{"compound": "gas-phase ion-pair formation e⁻ + Co(CO)2(NO)(NCMe) → Co(CO)2(NCMe)⁺ (rearranged) + NO⁻ + e⁻", "system": "NCMe: acetonitrile", "method": "B2GP-PLYP-D3(BJ)//ωB97X-D3(BJ)", "remark": "not checked against measurements", "minimum energy thermochemically required for the reaction at 0 K [eV]": 7.25}
{"compound": "Si_3≡Si• + O near the HfSiO4/Si(001) interface", "system": "0.6 Å into the silicon from its lower (001) interface with HfSiO4 (interface 2)", "method": "HISS", "remark": "one site in one model; the site was built around H, so may be tight; a lower structure may be missing; the passivant also bonds to other atoms; includes a wider rearrangement of the stack; not checked against measurements", "binding energy of O relative to a free O atom (positive if bound), charge state -1 before and after binding [eV]": 5.86, "O binding energy with respect to the isolated atom, Fermi energy at the centre of the Si band gap (positive if binding is favourable) [eV]": 5.36, "binding energy relative to an isolated O atom with the Fermi level at the Si conduction band minimum (positive = bound) [eV]": 5.86}
{"compound": "cuprite (Cu2O)", "system": "chlorine–chlorine complex (Cl_O–Cl_O), charge -2, atom: Cu with 1 O at 2.09 Å and 6 Cu at 2.41 to 2.69 Å, bonded to the defect's own Cu", "method": "r2SCAN", "ground-state Bader charge of Cu [e]": 0.21, "Δq_Bader(Cu) relative to the pristine bulk [e]": -0.34}
{"compound": "orthorhombic Sb2Se3", "system": "platinum-on-antimony substitution, at the 4c position, 6 × Se at ⟨d⟩ = 2.95 Å", "method": "HSE06", "remark": "a charge may not be stable; a further charge may be stable", "minimum stable charge state [e]": -3}
{"compound": "HfO2", "space_group": "Pca21", "system": "fluorine–aluminum complex (F_O–Al_Hf), charge -1, spin 1/2, on the O site with 3 Hf at a mean 2.10 Å, about C1 symmetry, nucleus: Hf with 7 O at 2.05 to 2.28 Å, 3.24 Å from the atom with the most spin", "method": "HSE06", "remark": "this charge is never the stable one; the electron may be partly the host's own", "local spin population from Voronoi analysis [electrons]": 0.216, "integrated s spin density inside the atomic PAW sphere [electrons]": 0.001, "integrated p spin density inside the atomic PAW sphere [electrons]": 0.004, "d-projected spin magnetization within the atom's PAW sphere [electrons]": 0.170}
{"compound": "bare (111)-oriented nickel surface", "system": "ordered monolayer of the alkyne C12H5F17 (R-C≡CH → RCC* + ½ H2, R = 1H,1H,2H,2H-perfluorodecyl), grafting density 3.21 molecules/nm², 1 per simulation cell", "method": "rev-vdW-DF2", "remark": "this kind of calculation missed its lab check", "coating thickness t (highest atom of the surface before coating to highest atom of the monolayer, H ignored) [Å]": 12.0}
{"compound": "Zn on Ta's site in amorphous Ru37Ta37N26", "system": "mean over sites", "method": "PBEsol on r²SCAN geometries", "remark": "not checked against measurements; a learned potential made the glass; other atoms move most in some hops; only 2 sites gave a value; sites were chosen for an easy hop of the host's atom", "migration barrier into a neighboring Ta vacancy [eV]": 0.36, "vacancy-hop activation energy relative to Ta self-diffusion (migration barrier difference minus binding energy) [eV]": -0.87}
{"compound": "amorphous In-Ga-Zn-O (In:Ga:Zn = 1:2:1)", "system": "O atom (bonded to 1 Ga and 3 Zn; 3.98 Å from the defect) at interstitial H (charge +1; as a hydroxyl; nearest metals Zn at 2.2 Å, Zn at 2.6 Å, Ga at 2.7 Å, Ga at 2.8 Å and In at 2.9 Å)", "method": "r2SCAN", "remark": "not checked against measurements; a learned potential made the glass; without the cell's charged background, about 0.2 eV higher per unit of positive charge; with the core hole its sign may differ", "initial-state O 1s core-level binding energy shift relative to the O average in the defect-free film [eV]": 1.02, "initial-state O 1s core-level binding energy shift relative to the same atom in the defect-free structure [eV]": -0.01}